formula  system  functional  remark  result
Li-P co-doped wurtzite GaN with 4.17% Li and 4.17% P on the cation sites  zero stress, single Ga44Li2P2N48 SQS, monodomain state  LDA  the same calculation in r2SCAN+rVV10 missed its lab check  piezoelectric coefficient d33 2.8 pm/V; piezoelectric coefficient d31 -1.5 pm/V; piezoelectric coefficient d15 -3.4 pm/V; thin-film piezoelectric coefficient d33,f along c, substrate-clamped 2.06 pm/V
amorphous indium gallium zinc oxide with an atomic ratio of In:Ga:Zn = 3:2:1  Zn atom (bonded to 4 O at 1.89 to 2.05 Å) (the higher in coupling of 2 such), pristine, quenched model 2  r²SCAN with semicore states  such values missed their lab check; a learned potential made the glass  zinc-67 quadrupolar coupling C_Q 21.2 MHz
amorphous InGaZnO4 quenched at 270 K/ps  O atom (bonded to 2 Ga and 1 Zn; 2.58 Å from the defect) at an O vacancy holding one H (charge -1; as H on metal; the missing O was bonded to 2 In and 1 Ga; nearest metals Ga at 1.6 Å, In at 2.1 Å, In at 2.7 Å, Ga at 3.5 Å and Ga at 3.6 Å)  r²SCAN  such values missed their lab check; a learned potential made the glass; it may ionize in a larger cell; metals trap two of the electrons, and in HSE06 such forms are almost never as stable as charge +1  NQCC C_Q for ¹⁷O 5.54 MHz; quadrupolar asymmetry parameter η_Q 0.68
two-dimensional GeS monolayer with the SnS-type lattice  at +4% biaxial strain, in a form with the polar displacement turned along the zigzag axis, on the polar form's lattice  PBEsol  not checked against measurements  ΔE vs. the polar structure 155.21 meV per 4-atom cell
α-cristobalite SiO2(101) surface with a single-silanol density of 4.9 nm⁻²  reaction O-Hf(NEtMe)3* + H2S → O-Hf(NEtMe)2(SH)* + HNEtMe (co-reactant's ligand exchange; following O-H* + Hf(NEtMe)4 → O-Hf(NEtMe)3* + HNEtMe; the grafted Hf is bonded to one O and one OH of the surface), lateral cell area of 1.63 nm²  HSE06-D3(BJ)//r²SCAN+rVV10  r2SCAN+rVV10 missed its lab check on barriers; a lower path may exist; the saddle may be that of another motion  activation barrier relative to the adsorbed state 0.35 eV; transition-state energy relative to the separated reactants -0.16 eV; reverse activation energy from the adsorbed products 0.60 eV; overall barrier height, largest energy difference between any state and a later, higher one, counting desorption 0.46 eV
the gas-phase ion-pair formation e⁻ + SiCl2(SMe2) → SiCl(SMe2)⁺ + Cl⁻ + e⁻  -  ωB97M-V//ωB97X-D3(BJ)  not checked against measurements  thermochemical onset at 0 K 6.85 eV
W(NtBu)2(NMe2)2 adsorbed on Si0.5Ge0.5(100)-(2×1), with one H on each dimer atom  molecular adsorption, coverage 0.41 nm⁻²  RPBE-D3//r²SCAN+rVV10  not checked against measurements; one random arrangement of the alloy  E_ads (negative for stable adsorption) -0.67 eV
amorphous indium gallium zinc oxide with an atomic ratio of In:Ga:Zn = 1:2:1  O atom (bonded to 2 Ga; 2.74 Å from the defect) at an O vacancy (charge +2; the missing O was bonded to 3 Ga; nearest metals Ga at 2.5 Å, Ga at 2.6 Å, Ga at 2.8 Å, Zn at 3.5 Å and Ga at 3.6 Å)  HSE06 on r²SCAN geometries  such values missed their lab check; a learned potential made the glass; includes a lasting rearrangement of the glass  NQCC C_Q for ¹⁷O -6.97 MHz